| Formula | Symmetry | Case | Method | Remark | Result |
|---|---|---|---|---|---|
| cubic Mn-Ni compound Mn3Ni | Pm-3m | - | DFT-PBEsol | doubtful; without LO-TO splitting | highest phonon wavenumber at q = 0 (without LO–TO splitting) 267 cm⁻¹ |
| trigonal Sr3SSe2 | P-3m1 | - | GLLB-SC | - | electron band mass 0.43 m₀ |
| tetragonal Sc-Fe-Rh compound Sc3FeRh2 | P4/mmm | - | DFT-HSE06 | doubtful | atomic volume 16.9 Å^3/atom |
| rhombohedral ZnAlBiTe (zinc aluminum bismuth telluride) | R3m | - | OFR2 | - | ΔE_f -0.22 eV per atom |
| GaAl2As3 | P3m1 | -1% biaxial strain in the (10-10) plane | DFT-r2SCAN | without LO-TO splitting | highest phonon wavenumber at q = 0 (without LO–TO splitting) 384 cm⁻¹ |
| monoclinic MgGeSb2O8 | C2/m | - | r2SCAN+D3(BJ)-ATM | - | ΔE_f -1.65 eV per atom |
| orthorhombic FrNiH (francium nickel hydride) | Cmcm | - | PET-MAD-S 1.6 (machine-learned potential) | without LO-TO splitting | highest phonon wavenumber at q = 0 (without LO–TO splitting) 1453 cm⁻¹ |
| tetragonal CO2 | P42/mnm | - | TPSSh | - | computed direct band gap 8.402 eV |